| Crystal | Case | Theory | Remark | Result |
|---|---|---|---|---|
| Si(111), with one H on each top Si atom, after 7.8 exchanges per nm² of H for F | one impact of a neutral 50 eV Ar atom, incident along the normal, on a line that passes 1.72 Å from F 1.6 Å above the top and 1.72 Å from Si at the top, slab at 0 K | r2SCAN molecular dynamics | the slab is thin for this impact; one trajectory, not a mean | maximum depth d_max of Ar below the topmost host atom (negative above it) 1.98 angstrom |
| bare Mo(110) | one impact of a neutral 50 eV Ar atom, incident at 75° from the normal, on a line that passes 1.83 Å from Mo at the top and 1.43 Å from Mo at the top, slab at 0 K | r2SCAN molecular dynamics | one trajectory, not a mean | maximum depth d_max of Ar below the topmost host atom (negative above it) -1.73 angstrom; r_min(projectile–Mo) over the trajectory 1.98 angstrom; maximum recoil energy of any Mo target atom 0.58 eV |
| fluorinated monoclinic HfO2(-111), with 18.3 F per nm², after adding 3.1 HF per nm² | one impact of a neutral 25 eV Ar atom, along the normal, straight-in line passing 1.60 Å from F (z = −2.5 Å) and 0.76 Å from F (z = −3.6 Å), z from the top, slab at 0 K | r2SCAN molecular dynamics | one trajectory, not a mean | maximum depth d_max of Ar below the topmost host atom (negative above it) 3.62 angstrom; r_min(projectile–F) over the trajectory 1.63 angstrom; r_min(projectile–H) over the trajectory 1.71 angstrom; r_min(projectile–Hf) over the trajectory 2.22 angstrom; r_min(projectile–O) over the trajectory 2.55 angstrom |
| Cl/Ge(100)-(2×1) (two Cl per dimer, one on each atom) | one impact of a neutral 25 eV Ar atom, normal incidence, impact parameter 0.90 Å to Cl (2.0 Å above the top) and 0.65 Å to Ge (at the top), slab at 0 K | r2SCAN molecular dynamics | one trajectory, not a mean | maximum depth d_max of Ar below the topmost host atom (negative above it) -1.05 angstrom; r_min(projectile–Cl) over the trajectory 1.71 angstrom; r_min(projectile–Ge) over the trajectory 1.97 angstrom; maximum recoil energy of any Ge target atom 3.00 eV; maximum recoil energy of any Cl target atom 13.51 eV |
| reconstructed variant of F-bearing amorphous Al2O3 | one impact of a neutral 50 eV Ar atom, at normal incidence, lateral offsets 0.41 Å from Al (1.6 Å down from the top) and 1.94 Å from O (0.8 Å down from the top), surface at 0 K | r2SCAN molecular dynamics | one trajectory, not a mean; a learned potential made the glass | maximum depth d_max of Ar below the topmost host atom (negative above it) 1.19 angstrom; r_min(projectile–Al) over the trajectory 1.37 angstrom; r_min(projectile–F) over the trajectory 2.90 angstrom; r_min(projectile–O) over the trajectory 1.82 angstrom; maximum recoil energy of any Al target atom 19.85 eV; maximum recoil energy of any O target atom 12.47 eV |
| GaN(0001), with three Cl for every four top Ga atoms | one impact of a neutral 35 eV Ar atom, incident along the normal, on a line that passes 1.42 Å from Cl 1.8 Å above the top and 0.16 Å from Ga 0.1 Å below the top, slab at 0 K | RPBE molecular dynamics | not checked against measurements; one trajectory, not a mean | maximum depth d_max of Ar below the topmost host atom (negative above it) -0.85 angstrom; largest energy transferred to a single slab atom 8.07 eV |